Q: What does r2SCAN ΔSCF on r2SCAN+rVV10 geometries give for a C atom (bonded to 3 H and N; one of 2 alike) of intact adsorbed HNMe2 on bare (001) surface of monoclinic HfO₂ (surface coverage 0.95 nm⁻²) (remark: its lab check passed, but had no case like this; the surface is metastable, as it has a lower form)?
A: The core-level C 1s binding energy (from the vacuum level of the adsorbate-free surface, calibrated to one measured line) is 291.55 eV.